Calculated properties

SiBrCl$_2$(ads) on TiSi(210) (Si-term., b < c < a) by rev-vdW-DF2 (remark: this method missed its lab check) => formation energy (against HCl(g), SiH4(g), HBr(g) and H2(g)) -4.11 eV